Calculated properties

With r2SCAN+rVV10, we obtain for the etch step (*Ge)2(*GeH)Ge(SH) + H2O(g) + H2O(g) → (*Ge)2(*GeH)Ge(OH) + H2O(g) + H2S(g) (H2O replacing SH, with a second H2O as the proton's relay) on Ge(100)-(2×1), with one SH and one H on each dimer, and every SH on the same side of the row (at a site where one Ge atom starts bonded to S at 2.26, Ge at 2.45, Ge at 2.46, Ge at 2.50 Å, 1.28 nm² cell) a Ge-O distance at the transition state (a bond that the reaction forms) of 1.87 Å, a O-H distance at the transition state (a bond that the reaction forms) of 1.01 Å, a S-H distance at the transition state (a bond that the reaction forms) of 1.60 Å, a O-H distance at the transition state (a bond that the reaction breaks, shorter of two) of 1.26 Å, a O-H distance at the transition state (a bond that the reaction breaks, longer of two) of 1.61 Å and a Ge-S distance at the transition state (a bond that the reaction breaks) of 2.76 Å.